According to DFT-r2SCAN, the Te-O pair (Te_{Si}–O_{i}) in diamond cubic Si (charge 0, Cs symmetry, local vibrational mode: the highest of 2, an asymmetric Si-O-Si stretch) has a fraction of the mode's kinetic energy localized on the defect's O atom of 0.80, a fraction of the mode's kinetic energy on a Si atom 1.60 Å from the defect's O atom of 0.13, a fraction of the mode's kinetic energy on a Si atom 1.63 Å from the defect's O atom of 0.08 and an angular deviation from ⟨111⟩ of the motion of the oxygen atom in the defect of 4 °.
At the DFT-r2SCAN level, the C-F pair (C_{Si}–F_{O}) in α-quartz SiO2 [P3_221] (charge +1, C1 symmetry, local vibrational mode: the 4th highest of 4, mainly a stretch of Si-F, in a phonon gap) (remark: may lie within the host's longitudinal optical band) shows a fraction of the mode's kinetic energy localized on the defect's F atom of 0.47, a fraction of the mode's kinetic energy on a Si atom 1.59 Å from the defect's F atom of 0.44 and an angle between the c axis and the displacement of the defect F atom of 68 °.
According to DFT-r2SCAN, the Mg-C pair (Mg_{Si}–C_{i}) in 4H-SiC (4H polytype, charge -2, Cs symmetry, local vibrational mode: the highest of 3, mainly a stretch of C-C) has a fraction of the mode's kinetic energy localized on the defect's C atom of 0.49, a fractional contribution to the mode kinetic energy from one C neighbor 1.33 Å from the defect's C of 0.49 and an angle between the c axis and the displacement of the defect C atom of 82 °.
At the DFT-r2SCAN level, C at the O position (C_{O}) in monoclinic HfO2 (charge +4, at a 3-fold site of O, C1 symmetry, local vibrational mode: the 3rd highest of 3) (remark: may lie within the host's longitudinal optical band) shows a normalized kinetic energy distribution (KED) weight in the mode for a neighboring O atom 1.30 Å away from the defect's C of 0.44, a normalized kinetic energy distribution (KED) weight in the mode for a neighboring O atom 1.33 Å away from the defect's C of 0.40 and a fraction of the mode's kinetic energy localized on the defect's C atom of 0.12.